O interstitial in an amorphous In-Zn mixed oxide (In:Zn = 2:1 by moles of metal), at a site where it rests at charge 0 as a peroxide ion, with O bonded to Zn at 2.02 Å, In at 2.31 Å, and O bonded to In at 2.12 Å, Zn at 2.15 Å, Zn at 2.16 Å
functional: HSE06 (relaxed in HSE06)
remark: a learned potential made the glass; not checked against measurements, and a related check on crystals missed; the RPA puts such levels lower in energy; one site in one model
trap depth E<sub>c</sub> − E<sub>t</sub> (0/-2): 0.52 eV

one N atom replacing one O atom in a-InGaZnO<sub>4</sub>, O site with Ga–O = 1.84 Å, Zn–O = 1.96 Å and In–O = 2.19 Å before defect formation
functional: HSE06 (relaxed in HSE06)
remark: a learned potential made the glass; not checked against measurements, and a related check on crystals missed; one site in one model; includes a lasting rearrangement of the glass
trap depth E<sub>c</sub> − E<sub>t</sub> (+1/0): 1.25 eV
trap depth E<sub>c</sub> − E<sub>t</sub> (0/-1): 0.44 eV
trap level E<sub>t</sub> − E<sub>v</sub> (+1/-1): 1.79 eV
trap level E<sub>t</sub> − E<sub>v</sub> (+1/0): 1.38 eV
trap level E<sub>t</sub> − E<sub>v</sub> (0/-1): 2.19 eV

H interstitial in an amorphous Ga-Zn mixed oxide (Ga:Zn = 1:2 by moles of metal), N = 156 atoms, sample 1
functional: HSE06
remark: a learned potential made the glass; not checked against measurements; the RPA puts such levels lower in energy
(+1/-1) CTL below the CBM (minimum-energy site for each charge, hydridic H only at -1): -0.27 eV
energy of the conduction band minimum relative to the (+1/-1) transition level, between each charge state's most favourable site: -0.27 eV

fluorine substituting for oxygen in amorphous indium zinc oxide with In:Zn = 1:1, originally four-coordinate O site, 1.96 Å to Zn, 2.09 Å to In, 2.14 Å to In, 2.22 Å to Zn
functional: HSE06
remark: a learned potential made the glass; not checked against measurements; one site in one model; includes a lasting rearrangement of the glass
trap depth E<sub>c</sub> − E<sub>t</sub> (+1/-1): -1.28 eV

interstitial O in amorphous In-Ga-Zn oxide (In:Ga:Zn = 1:1:2), at a site where it rests at charge 0 as a peroxide ion, with O bonded to In at 2.17 Å, Zn at 2.25 Å, In at 2.31 Å, and O bonded to Zn at 1.95 Å, In at 2.12 Å
functional: DD-PBE0
remark: a learned potential made the glass; not checked against measurements, and a related check on crystals missed; one site in one model
trap depth E<sub>c</sub> − E<sub>t</sub> (0/-2): 1.63 eV
trap level E<sub>t</sub> − E<sub>v</sub> (0/-2): 1.83 eV

O-site Cl dopant in amorphous InGaZnO (In/Ga/Zn = 2/3/1), O site, d(Ga–O) = 1.84, 1.87 Å and d(In–O) = 2.07 Å in the defect-free cell
functional: HSE06
remark: a learned potential made the glass; not checked against measurements; one site in one model; the ion has left its site, so it's more like an interstitial near a neutral vacancy; includes a lasting rearrangement of the glass
trap depth E<sub>c</sub> − E<sub>t</sub> (+1/-1): -0.47 eV

N on O's site in amorphous In-Ga-Zn oxide (In:Ga:Zn = 1:4:1), at an O site originally bonded to Ga at 1.85 Å, Ga at 1.90 Å, Ga at 2.13 Å, Zn at 2.20 Å
functional: HISS
remark: a learned potential made the glass; not checked against measurements, and a related check on crystals missed; a single hole may be bound too weakly; one site in one model; includes a lasting rearrangement of the glass
trap depth E<sub>c</sub> − E<sub>t</sub> (+1/0): 1.24 eV
trap level E<sub>t</sub> − E<sub>v</sub> (+1/0): 2.57 eV

intact O<sub>2</sub> molecule in the interstitial space of amorphous In–Ga–Zn oxide (In/Ga/Zn = 3/1/2), at a site next to a void, relaxing in charge state 0 to triplet O<sub>2</sub> with one O–In bond of 2.59 Å and the other O not bonded to any metal
functional: HISS
remark: a learned potential made the glass; not checked against measurements, and a related check on crystals missed; one site in one model
trap depth E<sub>c</sub> − E<sub>t</sub> (0/-2): 0.67 eV
trap depth E<sub>c</sub> − E<sub>t</sub> (0/-1): 0.92 eV
trap depth E<sub>c</sub> − E<sub>t</sub> (-1/-2): 0.43 eV

N on O's site in amorphous In-Ga-Zn oxide (In:Ga:Zn = 1:3:2), mean over sites
functional: DD-PBE0
remark: a learned potential made the glass; not checked against measurements, and a related check on crystals missed
trap depth E<sub>c</sub> − E<sub>t</sub> (+1/-1): 1.69 eV
trap level E<sub>t</sub> − E<sub>v</sub> (+1/-1): 2.27 eV

O-site Cl dopant in amorphous InGaZnO (In/Ga/Zn = 2/1/1), oxygen site, nearest neighbors in the defect-free cell: Ga 1.87 Å, Zn 2.00 Å, In 2.06 Å, Zn 2.09 Å
functional: HSE06
remark: a learned potential made the glass; not checked against measurements; one site in one model; may include the glass's own relaxation
trap depth E<sub>c</sub> − E<sub>t</sub> (+1/-1): -0.64 eV

O interstitial in amorphous In-Ga-Zn-O (In:Ga:Zn = 2:1:2), at a site where it rests at charge 0 as a peroxide ion, with O bonded to Ga at 2.12 Å, In at 2.23 Å, and O bonded to Ga at 1.94 Å, Zn at 1.97 Å
functional: HSE06
remark: a learned potential made the glass; not checked against measurements, and a related check on crystals missed; a single hole may be bound too weakly; one site in one model
trap depth E<sub>c</sub> − E<sub>t</sub> (0/-1): 0.25 eV
trap depth E<sub>c</sub> − E<sub>t</sub> (-1/-2): 1.10 eV
trap level E<sub>t</sub> − E<sub>v</sub> (0/-1): 2.12 eV
trap level E<sub>t</sub> − E<sub>v</sub> (-1/-2): 1.27 eV

fluorine substituting for oxygen in amorphous gallium zinc oxide with Ga:Zn = 1:5, 4-fold O site, pre-defect Zn–O distances 1.82/2.05/2.12/2.18 Å
functional: r2SCAN
remark: a learned potential made the glass; not checked against measurements; one site in one model; in a larger cell the conduction band may take its electrons
trap depth E<sub>c</sub> − E<sub>t</sub> (+1/-1): -0.39 eV

O-site F dopant in amorphous InGaZnO (In/Ga/Zn = 1/1/4), oxygen site, original nearest neighbors: Ga 1.82 Å, Zn 1.89 Å, Zn 1.92 Å
functional: HISS
remark: a learned potential made the glass; not checked against measurements; one site in one model
trap depth E<sub>c</sub> − E<sub>t</sub> (+1/-1): -0.99 eV

interstitial O in amorphous In-Zn oxide (In:Zn = 5:1), at a site where it rests at charge 0 as a peroxide ion, with O bonded to In at 2.24 Å, In at 2.26 Å, In at 2.48 Å, and O bonded to Zn at 1.99 Å, In at 2.16 Å, In at 2.47 Å
functional: HSE06 (relaxed in HSE06)
remark: a learned potential made the glass; not checked against measurements, and a related check on crystals missed; one site in one model; a lower form of another sort isn't counted
trap depth E<sub>c</sub> − E<sub>t</sub> (0/-1): 0.20 eV
trap depth E<sub>c</sub> − E<sub>t</sub> (-1/-2): 1.00 eV
trap level E<sub>t</sub> − E<sub>v</sub> (0/-1): 1.75 eV
trap level E<sub>t</sub> − E<sub>v</sub> (-1/-2): 0.94 eV

interstitial O in amorphous Ga-Zn oxide (Ga:Zn = 5:1), at a site where it rests at charge 0 as a peroxide ion, with O bonded to Ga at 1.88 Å, Zn at 2.33 Å, and O bonded to Ga at 1.96 Å, Zn at 2.05 Å
functional: r2SCAN
remark: a learned potential made the glass; not checked against measurements, and a related check on crystals missed; a single hole may be bound too weakly; one site in one model
trap depth E<sub>c</sub> − E<sub>t</sub> (0/-1): 0.71 eV
trap depth E<sub>c</sub> − E<sub>t</sub> (-1/-2): 1.40 eV
trap level E<sub>t</sub> − E<sub>v</sub> (0/-1): 1.44 eV
trap level E<sub>t</sub> − E<sub>v</sub> (-1/-2): 0.75 eV

interstitial H in amorphous In-Ga-Zn oxide (In:Ga:Zn = 2:1:3), mean over samples
functional: HISS
remark: a learned potential made the glass; not checked against measurements; some of its traps are shallow in r2SCAN, and may ionise in a larger cell
energy of the conduction band minimum relative to the (+1/-1) transition level, between each charge state's most favourable site: -0.45 eV